Task: estimate the r2SCAN+rVV10 result for the reaction O-H* + HfCl4 → O-HfCl3* + HCl at a full inhibitor layer of butanethiol (bound by BuSH + OH* → C4H9S* + H2O; 3.8 per nm²), less one molecule per cell, on disordered RuO2 adlayer on Ru(0001) with surface OH coverage of 3.8 per nm² (model of native RuOx on Ru) (in-plane cell area 1.57 nm²) (remark: its electronic state is in doubt; one patch of a glass that a learned potential made; the reference layer relaxed to a lower form).
Answer: reacting H–Cl bond distance at the saddle point 1.39 Å, reacting Hf–O bond distance at the saddle point 1.95 Å, reacting O–H bond distance at the saddle point 1.48 Å and reacting Hf–Cl bond distance at the saddle point 2.80 Å

Task: estimate the r2SCAN+rVV10 result for the reaction O-H* + MoO2Cl2 → O-MoO2Cl* + HCl at a full inhibitor layer of (dimethylamino)dimethyl(octyl)silane (bound by SiMe2(nOct)(NMe2) + H* → SiC10H23* + C2H7N; 2.8 per nm²) on amorphous SiO2 with 4.1 OH per nm² (1.45 nm² cell) (remark: an unconfirmed saddle; one patch of a glass that a learned potential made; the slab has a lower form).
Answer: reacting H–Cl bond distance at the saddle point 1.48 Å, reacting Mo–O bond distance at the saddle point 2.02 Å, reacting O–H bond distance at the saddle point 1.33 Å and reacting Mo–Cl bond distance at the saddle point 2.72 Å

Task: estimate the r2SCAN+rVV10 result for the reaction [C2H4S2]H* + HfCl4 → [C2H4S2]HfCl3* + HCl at a full inhibitor layer of 1,2-ethanedithiol (bound by ethanedithiol + OH* → C2H5S2* + H2O; 3.3 per nm²), less one molecule per cell, on amorphous HfO2 surface with an OH density of 6.7 nm⁻² (in-plane cell area 1.19 nm²) (remark: one patch of a glass that a learned potential made).
Answer: reacting H–Cl bond distance at the saddle point 1.34 Å, reacting Hf–S bond distance at the saddle point 2.56 Å, reacting S–H bond distance at the saddle point 2.06 Å and reacting Hf–Cl bond distance at the saddle point 3.33 Å

Task: estimate the r2SCAN+rVV10 result for the reaction O-H* + MoCl5 → O-MoCl4* + HCl at a full inhibitor layer of phenylphosphonic acid (bound by PhPO3H2 + OH* → PC6H6O3* + H2O; 3.6 per nm²) on amorphous Al2O3 surface with an OH density of 7.2 nm⁻² (in-plane cell area 1.11 nm²) (remark: one patch of a glass that a learned potential made; the slab has a lower form).
Answer: reacting H–Cl bond distance at the saddle point 1.77 Å, reacting Mo–O bond distance at the saddle point 2.75 Å, reacting O–H bond distance at the saddle point 1.03 Å and reacting Mo–Cl bond distance at the saddle point 3.20 Å

Q: What does r2SCAN+rVV10 give for the reaction [C2H4S2]H* + MoO2Cl2 → [C2H4S2]MoO2Cl* + HCl at a full inhibitor layer of 1,2-ethanedithiol (bound by ethanedithiol → C2H5S2* + ½ H2; 3.4 per nm²) on clean (100) surface of TiN (in-plane cell area 1.78 nm²) (remark: an unconfirmed saddle; the reference layer relaxed to a lower form)?
A: The reacting H–Cl bond distance at the saddle point is 1.43 Å, the reacting Mo–S bond distance at the saddle point is 2.50 Å, the reacting S–H bond distance at the saddle point is 1.81 Å and the reacting Mo–Cl bond distance at the saddle point is 2.98 Å.

Task: estimate the r2SCAN+rVV10 result for the reaction O-H* + MoCl5 → O-MoCl4* + HCl at a full inhibitor layer of trimethoxy(propyl)silane (bound by Si(nPr)(OMe)3 + H* → SiC5H13O2* + CH4O; 1.6 per nm²) on amorphous Ta2O5 surface with an OH density of 4.7 nm⁻² (in-plane cell area 1.27 nm²) (remark: one patch of a glass that a learned potential made; the slab has a lower form).
Answer: reacting H–Cl bond distance at the saddle point 1.52 Å, reacting Mo–O bond distance at the saddle point 1.92 Å, reacting O–H bond distance at the saddle point 1.26 Å and reacting Mo–Cl bond distance at the saddle point 2.68 Å

Task: estimate the r2SCAN+rVV10 result for the reaction O-H* + MoCl5 → O-MoCl4* + HCl at a full inhibitor layer of trimethoxy(propyl)silane (bound by Si(nPr)(OMe)3 + H* → SiC5H13O2* + CH4O; 2.3 per nm²), less one molecule per cell, on hydroxylated monoclinic ZrO2(-111), with 4.5 bridging OH per nm² (1.33 nm² cell) (remark: other bonds change too).
Answer: reacting H–Cl bond distance at the saddle point 1.71 Å, reacting Mo–O bond distance at the saddle point 1.72 Å, reacting O–H bond distance at the saddle point 1.09 Å and reacting Mo–Cl bond distance at the saddle point 3.37 Å

Task: estimate the r2SCAN+rVV10 result for the reaction [C3H2N2]H* + HfCl4 → [C3H2N2]HfCl3* + HCl at a full inhibitor layer of imidazole (bound by imidazole → C3H3N2* + ½ H2; 6.1 per nm²) on Cu(111) (clean surface) (in-plane cell area 1.48 nm²).
Answer: reacting H–Cl bond distance at the saddle point 1.32 Å, reacting Hf–N bond distance at the saddle point 2.26 Å, reacting N–H bond distance at the saddle point 2.01 Å and reacting Hf–Cl bond distance at the saddle point 2.77 Å